Task: estimate the r²SCAN with half a core hole result for an O atom (neighbours Ga at 1.82 Å (which has 4 O), Zn at 1.96 Å (5 O), Zn at 1.98 Å (4 O)) in amorphous InGaZnO$_4$ (sample from quench run 8, no defects, structurally rearranged to lower energy, line broadening of 1 eV, absolute energy scale set by the measured peak of ZnO) (remark: such values missed their lab check; a learned potential made the glass).
Answer: oxygen K-edge photoabsorption onset (defined by σ reaching 0.25 Mb) 531.92 eV, centre of gravity of the oxygen K-edge X-ray absorption spectrum over 528–548 eV 538.79 eV, photon energy of the 1st of 3 absorption maxima at the oxygen K edge 535.3 eV, hν at the 2nd of 3 O K-edge absorption maxima 538.4 eV and energy position of peak 3 of 3 in the O K-edge absorption spectrum 542.0 eV